Crystal  Case  Method  Remark  Result
reconstructed amorphous SiO<sub>2</sub> with F  one impact of a neutral 5 eV Cl atom, perpendicular impact, aimed 0.56 Å laterally from a F atom lying 1.4 Å beneath the top and 0.92 Å from a Si atom 2.3 Å beneath the top, 0 K slab  r²SCAN molecular dynamics  one trajectory, not a mean; a learned potential made the glass  largest depth attained by Cl along the inward normal from the uppermost host atom (negative above it) 1.00 Å; minimum projectile–F separation during the impact 1.82 Å; minimum projectile–O separation during the impact 2.57 Å; minimum projectile–Si separation during the impact 1.95 Å
reconstructed adsorbate-free β-Si<sub>3</sub>N<sub>4</sub>(0001)  one impact of a neutral 25 eV Cl atom, perpendicular impact, aimed 1.78 Å laterally from a N atom lying 0.8 Å beneath the top and 0.46 Å from a Si atom 1.9 Å beneath the top, 0 K slab  r²SCAN molecular dynamics  one trajectory, not a mean  largest depth attained by Cl along the inward normal from the uppermost host atom (negative above it) 0.71 Å; minimum projectile–N separation during the impact 1.93 Å; minimum projectile–Si separation during the impact 1.48 Å; max. recoil KE of any Si slab atom 9.02 eV; max. recoil KE of any N slab atom 5.20 eV